Calculated properties

Calculations on an H atom (neighbours Ga at 1.59 Å (which has 3 O), In at 2.39 Å (5 O); nearest O at 2.30 and 2.60 Å) at an O vacancy holding one H (charge -1; as H on metal; the missing O was bonded to 1 In, 2 Ga and 1 Zn; nearest metals Ga at 1.8 Å, Ga at 2.1 Å, In at 2.3 Å, Zn at 2.4 Å and In at 3.7 Å) in InGaZnO<sub>4</sub> with an amorphous structure with DFT (r2SCAN) (remark: such values missed their lab check, which had only other elements; a learned potential made the glass; metals trap two of the electrons, and in HSE06 such forms are almost never as stable as charge +1) yield a quadrupole coupling C_Q of ²H of 0.069 MHz and a field-gradient asymmetry η of 0.06.